Ba2AuTaO6 [P21/m], (10-1) surface; r²SCAN; specific surface energy: 0.9 J/m^2